Computed values

GeS3 [C2] by PET-MAD, harmonic, on a structure that the potential relaxed and DFT didn't -> lowest Γ-point optical phonon frequency from a machine-learned potential (negative if imaginary) 17 cm-1, maximum phonon frequency at Γ from a machine-learned interatomic potential (no NAC) 471 cm-1, minimum phonon frequency over cell-doubling q-points with a machine-learned interatomic potential (negative values denote imaginary frequencies) 6 cm-1, largest imaginary phonon frequency from a machine-learning potential (given as negative, 0 if none) 0 cm-1, maximum phonon frequency (machine-learning potential) 473 cm-1, mean phonon frequency ⟨ω⟩ (MLIP) 228 cm-1
Sr3O2(SO4) [P2_1/m, #11] by PET-MAD, harmonic, on a structure that the potential relaxed and DFT didn't -> lowest Γ-point optical phonon frequency from a machine-learned potential (negative if imaginary) -71 cm-1, maximum phonon frequency at Γ from a machine-learned interatomic potential (no NAC) 1222 cm-1, minimum phonon frequency over cell-doubling q-points with a machine-learned interatomic potential (negative values denote imaginary frequencies) -71 cm-1, largest imaginary phonon frequency from a machine-learning potential (given as negative, 0 if none) -71 cm-1, maximum phonon frequency (machine-learning potential) 1240 cm-1
Sr3RhO5 [P4/mbm] by PET-OMat, harmonic, on a structure that the potential relaxed and DFT didn't -> lowest Γ-point optical phonon frequency from a machine-learned potential (negative if imaginary) 68 cm-1, maximum phonon frequency at Γ from a machine-learned interatomic potential (no NAC) 664 cm-1, minimum phonon frequency over cell-doubling q-points with a machine-learned interatomic potential (negative values denote imaginary frequencies) 41 cm-1, largest imaginary phonon frequency from a machine-learning potential (given as negative, 0 if none) 0 cm-1, maximum phonon frequency (machine-learning potential) 664 cm-1, mean phonon frequency ⟨ω⟩ (MLIP) 258 cm-1
LaYMgO4 [Pnma, #62] by PET-MAD, harmonic, on a structure that the potential relaxed and DFT didn't -> lowest Γ-point optical phonon frequency from a machine-learned potential (negative if imaginary) 59 cm-1, maximum phonon frequency at Γ from a machine-learned interatomic potential (no NAC) 616 cm-1, minimum phonon frequency over cell-doubling q-points with a machine-learned interatomic potential (negative values denote imaginary frequencies) 41 cm-1, largest imaginary phonon frequency from a machine-learning potential (given as negative, 0 if none) 0 cm-1, maximum phonon frequency (machine-learning potential) 667 cm-1, mean phonon frequency ⟨ω⟩ (MLIP) 304 cm-1
CoAu2Te5 [P2/m, #10] by PET-OMat, harmonic, on a structure that the potential relaxed and DFT didn't -> lowest Γ-point optical phonon frequency from a machine-learned potential (negative if imaginary) 14 cm-1, maximum phonon frequency at Γ from a machine-learned interatomic potential (no NAC) 221 cm-1, minimum phonon frequency over cell-doubling q-points with a machine-learned interatomic potential (negative values denote imaginary frequencies) -15 cm-1, largest imaginary phonon frequency from a machine-learning potential (given as negative, 0 if none) -15 cm-1, maximum phonon frequency (machine-learning potential) 225 cm-1
Sr2Al2O5 [P-1, #2] by PET-MAD, harmonic, on a structure that the potential relaxed and DFT didn't -> lowest Γ-point optical phonon frequency from a machine-learned potential (negative if imaginary) 64 cm-1, maximum phonon frequency at Γ from a machine-learned interatomic potential (no NAC) 893 cm-1, minimum phonon frequency over cell-doubling q-points with a machine-learned interatomic potential (negative values denote imaginary frequencies) 42 cm-1, largest imaginary phonon frequency from a machine-learning potential (given as negative, 0 if none) 0 cm-1, maximum phonon frequency (machine-learning potential) 914 cm-1, mean phonon frequency ⟨ω⟩ (MLIP) 381 cm-1
GaHfSbO6 [Pna21] by PET-MAD, harmonic, on a structure that the potential relaxed and DFT didn't -> lowest Γ-point optical phonon frequency from a machine-learned potential (negative if imaginary) 72 cm-1, maximum phonon frequency at Γ from a machine-learned interatomic potential (no NAC) 799 cm-1, minimum phonon frequency over cell-doubling q-points with a machine-learned interatomic potential (negative values denote imaginary frequencies) 44 cm-1, largest imaginary phonon frequency from a machine-learning potential (given as negative, 0 if none) 0 cm-1, maximum phonon frequency (machine-learning potential) 804 cm-1, mean phonon frequency ⟨ω⟩ (MLIP) 394 cm-1
RhNbF8 [P-1, #2] by PET-MAD, harmonic, on a structure that the potential relaxed and DFT didn't -> lowest Γ-point optical phonon frequency from a machine-learned potential (negative if imaginary) 11 cm-1, maximum phonon frequency at Γ from a machine-learned interatomic potential (no NAC) 740 cm-1, minimum phonon frequency over cell-doubling q-points with a machine-learned interatomic potential (negative values denote imaginary frequencies) 6 cm-1, maximum phonon frequency (machine-learning potential) 751 cm-1
Ta3N2 [I4/mmm, #139] by PET-MAD, harmonic, on a structure that the potential relaxed and DFT didn't -> lowest Γ-point optical phonon frequency from a machine-learned potential (negative if imaginary) 110 cm-1, maximum phonon frequency at Γ from a machine-learned interatomic potential (no NAC) 609 cm-1, minimum phonon frequency over cell-doubling q-points with a machine-learned interatomic potential (negative values denote imaginary frequencies) 63 cm-1, largest imaginary phonon frequency from a machine-learning potential (given as negative, 0 if none) 0 cm-1, maximum phonon frequency (machine-learning potential) 630 cm-1, mean phonon frequency ⟨ω⟩ (MLIP) 300 cm-1
GaSi3 [Cmce, #64] by PET-MAD, harmonic, on a structure that the potential relaxed and DFT didn't -> lowest Γ-point optical phonon frequency from a machine-learned potential (negative if imaginary) -26 cm-1, maximum phonon frequency at Γ from a machine-learned interatomic potential (no NAC) 514 cm-1, minimum phonon frequency over cell-doubling q-points with a machine-learned interatomic potential (negative values denote imaginary frequencies) -32 cm-1, largest imaginary phonon frequency from a machine-learning potential (given as negative, 0 if none) -32 cm-1, maximum phonon frequency (machine-learning potential) 514 cm-1
IrVO3 [Pm] by PET-OMat, harmonic, on a structure that the potential relaxed and DFT didn't -> lowest Γ-point optical phonon frequency from a machine-learned potential (negative if imaginary) 19 cm-1, maximum phonon frequency at Γ from a machine-learned interatomic potential (no NAC) 782 cm-1, minimum phonon frequency over cell-doubling q-points with a machine-learned interatomic potential (negative values denote imaginary frequencies) -49 cm-1, largest imaginary phonon frequency from a machine-learning potential (given as negative, 0 if none) -49 cm-1, maximum phonon frequency (machine-learning potential) 784 cm-1
CrHfO5 [P4_12_12, #92] by PET-MAD, harmonic, on a structure that the potential relaxed and DFT didn't -> lowest Γ-point optical phonon frequency from a machine-learned potential (negative if imaginary) 28 cm-1, maximum phonon frequency at Γ from a machine-learned interatomic potential (no NAC) 1031 cm-1, minimum phonon frequency over cell-doubling q-points with a machine-learned interatomic potential (negative values denote imaginary frequencies) 33 cm-1, largest imaginary phonon frequency from a machine-learning potential (given as negative, 0 if none) 0 cm-1, maximum phonon frequency (machine-learning potential) 1031 cm-1, mean phonon frequency ⟨ω⟩ (MLIP) 410 cm-1
Pt2Ge3 [P6_3/mmc, #194] by PET-MAD, harmonic, on a structure that the potential relaxed and DFT didn't -> lowest Γ-point optical phonon frequency from a machine-learned potential (negative if imaginary) 22 cm-1, maximum phonon frequency at Γ from a machine-learned interatomic potential (no NAC) 206 cm-1, minimum phonon frequency over cell-doubling q-points with a machine-learned interatomic potential (negative values denote imaginary frequencies) 15 cm-1, largest imaginary phonon frequency from a machine-learning potential (given as negative, 0 if none) 0 cm-1, maximum phonon frequency (machine-learning potential) 229 cm-1, mean phonon frequency ⟨ω⟩ (MLIP) 133 cm-1
HfRuTaO7 [P2_1/c, #14] by PET-OMat, harmonic, on a structure that the potential relaxed and DFT didn't -> lowest Γ-point optical phonon frequency from a machine-learned potential (negative if imaginary) 21 cm-1, maximum phonon frequency at Γ from a machine-learned interatomic potential (no NAC) 925 cm-1, minimum phonon frequency over cell-doubling q-points with a machine-learned interatomic potential (negative values denote imaginary frequencies) 10 cm-1, largest imaginary phonon frequency from a machine-learning potential (given as negative, 0 if none) 0 cm-1, maximum phonon frequency (machine-learning potential) 952 cm-1, mean phonon frequency ⟨ω⟩ (MLIP) 363 cm-1
ScSiBi4 [C2/m, #12] by PET-MAD, harmonic, on a structure that the potential relaxed and DFT didn't -> lowest Γ-point optical phonon frequency from a machine-learned potential (negative if imaginary) 4 cm-1, maximum phonon frequency at Γ from a machine-learned interatomic potential (no NAC) 453 cm-1, minimum phonon frequency over cell-doubling q-points with a machine-learned interatomic potential (negative values denote imaginary frequencies) -14 cm-1, largest imaginary phonon frequency from a machine-learning potential (given as negative, 0 if none) -14 cm-1, maximum phonon frequency (machine-learning potential) 457 cm-1
CoZnB [P2_1/m, #11] by PET-MAD, harmonic, on a structure that the potential relaxed and DFT didn't -> lowest Γ-point optical phonon frequency from a machine-learned potential (negative if imaginary) 11 cm-1, maximum phonon frequency at Γ from a machine-learned interatomic potential (no NAC) 755 cm-1, minimum phonon frequency over cell-doubling q-points with a machine-learned interatomic potential (negative values denote imaginary frequencies) -8 cm-1, maximum phonon frequency (machine-learning potential) 775 cm-1